Computed values

Calculations on the reaction O-WF5* + AlHMe2 → O-WHF4* + AlMe2F (ligand swap with a co-reactant; following O-H* + WF6 → O-WF5* + HF; the grafted W is bonded to one O of the surface) on SiO2(101) surface (α-cristobalite) bearing 4.9 OH/nm² as single silanols (1.63 nm² cell) with ωB97M-V//r²SCAN+rVV10 (remark: not checked against measurements) yield an activation barrier (from the adsorbed state) of 0.66 eV, a transition-state energy (relative to the separated reactants) of -0.65 eV, a reverse barrier (from the adsorbed products) of 1.38 eV and an overall barrier (largest rise from any state to a later one, desorption included) of 1.59 eV.
Calculations on the reaction Si-H* + SiCl4 → Si-SiCl3* + HCl on (110) face of silicon in which every outermost atom carries one hydrogen atom (1.25 nm² cell) with HSE06-D3(BJ)//r²SCAN+rVV10 (remark: r2SCAN+rVV10 missed its lab check on barriers) yield an activation barrier (from the adsorbed state) of 2.73 eV and a transition-state energy (relative to the separated reactants) of 2.31 eV.